Calculated properties

| Compound | Space group | Theory | Bulk/shear modulus ratio | Speed of longitudinal sound waves [km/s] | Shear wave velocity [km/s] | Average sound velocity [km/s] | Debye temperature [K] | Minimal lattice thermal conductivity (k<sub>min</sub>) [W/mK] |
|---|---|---|---|---|---|---|---|---|
| Ca3BiAs | Pmmn | r2SCAN+rVV10 | 1.58 | 4.14 | 2.43 | 2.69 | 257 | 0.52 |